DFT results

Compound; System; Theory; Remark; Harmonic normal-mode frequency [cm⁻¹]
SiO2(101) (α-cristobalite, 4.9 single silanols/nm²); "band of the O-C stretch of CH3 bonded to O (the 3rd highest in wavenumber of 3 such; one mode per cell) at the reacting site before the step O-Hf(OMe)3* + H2S → O-Hf(OMe)2(SH)* + MeOH (earlier: Hf(OMe)4 monomer binds at O-H and loses OMe as MeOH), 1.6 nm² per periodic cell"; rev-vdW-DF2; such values missed their lab check in r2SCAN+rVV10; 1035